| compound | space group | system | functional | remark | workfunction [eV] |
|---|---|---|---|---|---|
| Au2AgZn4 | R-3m | (10-11) surface, 11.1 Å film | r2SCAN | - | 4.1 |
| GaIn$_2$TeSe$_2$ | - | neutral V$_\text{In}$ defect (site 1 of 4) in a sheet, 36 atoms/cell | r2SCAN | doubtful | 5.4 |
| HfZrCoAs | - | (100) film, about 10 Å thick (on the ordered crystal's own axes) | HSEsol | - | 4.0 |
| SnLa | - | slab cut parallel to the (001) plane, thickness of about 13 Å, with substitution of the outermost La by Ba | r2SCAN | - | 2.4 |
| Ta$_2$Te$_3$ | P2$_1$/m | two-dimensional crystal, 1-layer-thick film | rVV10 | - | 4.5 |
| InZnPt | F-43m | (110) surface, 4.3 Å thin film | r2SCAN+SOC | - | 4.5 |
| Ru$_6$V$_5$Mg | Immm | (001) surface, 18.9 Å thin film | HSE12s | - | 4.9 |
| RhNi2Al3 | P4/mmm | (110) surface, 12.3 Å film | r2SCAN+rVV10 | - | 4.9 |
| AlCuPtMn | - | slab cut parallel to the (110) plane, film thickness ~11 Å | vdW-DF-cx | - | 4.5 |
| MgYSc4 | P4/mmm | (110) surface, 9.4 Å film | r2SCAN | - | 3.0 |
| In$_4$Ni$_4$Ca$_3$ | - | slab cut parallel to the (001) plane, about 8 Å thick, orientation given in the ordered crystal's axes, with zinc in place of the outermost indium | PBEsol | - | 4.0 |
| NiAsS | Pca21 | (100) surface, 11.2 Å film | r2SCAN | - | 5.1 |
| WAlO4 | Cmmm | (100) surface, 12.7 Å film | WC | - | 7.1 |
| Sc4TiN4 | I4/m | (100) surface, 13.9 Å film | HSE06 | - | 2.2 |
| GaTi$_4$C$_2$S | P-6m2 | (11-20) surface, 7.8 Å thin film | r2SCAN+D3(BJ)-ATM | - | 3.3 |
| Rh$_2$Ta | Cmcm | (001) surface, 9.7 Å thin film | MGGAC | - | 4.7 |
| SnIr$_2$Sc$_3$ | P4/mmm | (110) surface, 8.8 Å thin film | r2SCAN+D3(BJ)-ATM | - | 3.9 |
| YbIn3 | Pm-3m | (111) surface, 10.5 Å film | LDA | - | 4.1 |
| Ir$_2$Sc$_3$Mg | - | slab cut parallel to the (110) plane, about 9 Å thick, orientation given in the ordered crystal's axes, with platinum in place of the outermost iridium | r2SCAN | - | 3.7 |
| TiNb | I4/mmm | (110) surface, 14.7 Å film | PBEsol | - | 3.6 |
| MoW$_5$ | C2/m | (110) surface, 6.0 Å thin film | PBEsol | - | 4.3 |
| Bi$_4$Pt$_3$Te$_2$ | P31m | (10-10) surface, 18.3 Å thin film | PBEsol | - | 4.6 |
| mu-phase Ni$_7$Ta$_6$ | - | (10-11) surface, 8.2 Å thin film | HISS | - | 4.3 |
| CuIr$_2$O$_6$ | P4$_2$/mnm | (100) surface, 6.7 Å thin film | HSE06 | - | 7.0 |
| Cu$_7$Nb$_6$ | R-3m | (10-11) surface, 12.6 Å thin film | r2SCAN | - | 3.9 |
| Zn$_8$Rh | I4/mmm | (110) surface, 11.5 Å thin film | PBEsol | - | 4.4 |
| VMoS$_4$ | Cm | two-dimensional crystal, 2-layer-thick film | r2SCAN+D3(BJ) | - | 6.2 |
| Al$_3$AgTi$_2$ | P3m1 | (11-20) surface, 4.4 Å thin film | PBEsol | - | 4.0 |
| Zn$_2$ZrSc | Fm-3m | (110) surface, 11.6 Å thin film | LDA | - | 4.1 |
| CoRh$_4$Ir$_5$ | P4/mmm | (101) surface, 10.6 Å thin film | r2SCAN | doubtful | 4.7 |
| ZrYPSe | R3m | (11-20) surface, 7.5 Å thin film | r2SCAN | - | 3.2 |
| AgAuMg$_2$Ba | I4mm | (100) surface, 8.9 Å thin film | LDA | - | 2.7 |